r²SCAN+rVV10 gives FeAlSb [P4mm, no. 99] a heat of formation of 0.03 eV atom⁻¹.

r²SCAN gives NaCaCd2GeBi [P21/m] a magnetic moment per atom of 0.00 μB per atom.

r²SCAN+rVV10 gives SbSiTe4 [P-1, no. 2] a heat of formation of -0.09 eV atom⁻¹.

r²SCAN gives Ga2SiN3 [C2/m, no. 12] a heat of formation of -0.73 eV atom⁻¹.

r²SCAN+rVV10 predicts that SrInAlO4 [P212121, no. 19] has a volumetric mass density of 5.34 g/cm3, a formation energy with respect to competing phases of 70 meV/atom and a cohesive energy of 5.59 eV atom⁻¹.

r²SCAN+DMFT at 600 K with a fixed double counting, paramagnetic predicts that Mn2IrH6 [R-3m, no. 166] (double counting: fixed, bands: r2scan, kelvin: 600) has a calculated paramagnetic-phase band gap from dynamical mean-field theory of 0.0 eV, a largest dynamically screened local magnetic moment along a single axis in the paramagnetic phase (DMFT) of 4.04 μ_B and a largest unscreened (instantaneous) local moment along one axis within DMFT of 4.11 μ_B.

DD-RSH-CAM, as a correction to r²SCAN+rVV10 gives the (110) surface of PbCrO4 [P21/c] an ionisation energy (DD-RSH-CAM) of 8.40 eV and a DD-RSH-CAM electron affinity of 4.81 eV.

r²SCAN+rVV10 gives Ag2InSbO6 [Fmmm, no. 69] a magnetic moment per atom of 0.00 μB per atom.

r²SCAN+rVV10 predicts that SnS3 [P-1, no. 2] has a heat of formation of -0.38 eV atom⁻¹.

r²SCAN predicts that NaAgF4 [Pnna, no. 52] has a calculated minimum direct energy gap of 1.73 eV.

HSE predicts that Ag2RuCO2F6 [P-1, no. 2] has a calculated E_gap of 2.34 eV.

r²SCAN+rVV10 gives Ca5P3 [C2/m, no. 12] (remark: the magnetic order is undecided) a magnetic moment per atom of 0.12 μB per atom.

PET-MAD, harmonic, on a structure that the potential relaxed and DFT didn't predicts that TiAuP [Pm, no. 6] has a lowest Γ-point optical phonon frequency from a machine-learned potential (negative if imaginary) of 12 cm^-1, a ML-potential frequency of the top Gamma-point phonon excluding the LO shift of 444 cm^-1, a lowest vibrational wavenumber among modes that double the unit cell (machine-learned force field, negative when imaginary) of 6 cm^-1, a largest imaginary phonon frequency from a machine-learning potential (given as negative, 0 if none) of 0 cm^-1, a maximum phonon frequency (machine-learning potential) of 444 cm^-1 and a ⟨ω_ph⟩ (ML potential) of 204 cm^-1.

r²SCAN predicts that a (110)-oriented BaTcO3 surface [Pm-3m, no. 221] has an E_surf of 1.49 J m-2.

PBEsol+DMFT at 600 K with a fixed double counting, paramagnetic predicts that FeB3 [P21/m, no. 11] (double counting: fixed, bands: pbesol, kelvin: 600) has a calculated paramagnetic-phase band gap from dynamical mean-field theory of 0.0 eV, an effective mass enhancement from dynamical mean-field theory of 1.53, a Sommerfeld coefficient γ per formula unit from DMFT of 5.5 mJ/(mol K²), a largest dynamically screened local magnetic moment along a single axis in the paramagnetic phase (DMFT) of 0.24 μ_B and a largest unscreened (instantaneous) local moment along one axis within DMFT of 1.67 μ_B.

r²SCAN predicts that CaTiNb2N5 [Cmcm] has a volumetric mass density of 5.57 g/cm3, a cohesive energy of 6.26 eV atom⁻¹ and a DOS at E_F of 0.145 per eV per atom.

r²SCAN+rVV10 predicts that BaIr(PO4)2 [C2/m] has a B_0 of 76 GPa.

r²SCAN predicts that a (01-15)-oriented La4GdO7 surface [R-3m, no. 166] has an E_surf of 0.61 J m-2.

r²SCAN predicts that a (001)-oriented MnPdZn surface [P4/mmm, no. 123] has a vacuum work function of 4.23 eV.

r²SCAN+rVV10, by a search for non-collinear orders gives Fe3CrC2O4F12 [Cm] a net magnetic moment (non-collinear calculation) of 1.37 μB per formula unit.

r²SCAN+rVV10 gives Rb2SnO2S [Cmcm] a G of 22 GPa and a modulus of elasticity of 54 GPa.

r²SCAN gives Cu2RuO4 [P-1, no. 2] a volumetric mass density of 6.55 g/cm3, a formation energy with respect to competing phases of 48 meV/atom, a cohesive energy of 4.54 eV atom⁻¹ and a DOS at E_F of 0.25 per eV per atom.

r²SCAN gives NbVFeAl5 [I4mm, no. 107] a heat of formation of -0.33 eV atom⁻¹.

r²SCAN predicts that the (10-10) surface of TiCrSn4 [P6222] has an E_surf of 0.81 J m-2.

r²SCAN gives Ba4Sr2Ir3Ta3O18 [P-3m1, no. 164] a magnetic moment per atom of 0.00 μB per atom.

r²SCAN predicts that CaMgO2 [P4/mmm, no. 123] has a heat of formation of -2.73 eV atom⁻¹.

r²SCAN gives a (110)-oriented Hf8C2N3 surface [C2/m, no. 12] an E_surf of 2.33 J m-2.

r²SCAN predicts that YSi5 [P3] has a heat of formation of -0.24 eV atom⁻¹.

PBEsol+DMFT at 600 K with a fixed double counting, paramagnetic gives NbCrGe [P4/nmm, no. 129] (double counting: fixed, bands: pbesol, kelvin: 600) a calculated paramagnetic-phase band gap from dynamical mean-field theory of 0.0 eV, an effective mass enhancement from dynamical mean-field theory of 2.00, a Sommerfeld coefficient γ per formula unit from DMFT of 23.3 mJ/(mol K²), a largest dynamically screened local magnetic moment along a single axis in the paramagnetic phase (DMFT) of 1.25 μ_B and a largest unscreened (instantaneous) local moment along one axis within DMFT of 2.37 μ_B.

r²SCAN+rVV10 gives BiTa2S7 [P21/m] an average volume per atom of 21.8 Å3/atom.

HSE06, with r²SCAN's spin-orbit correction gives PbMg2O4 [Imma, no. 74] a calculated cell absorber E_g of 1.72 eV.

r²SCAN predicts that Sc6V6C2NH [Ima2, no. 46] has a G of 43 GPa and a modulus of elasticity of 110 GPa.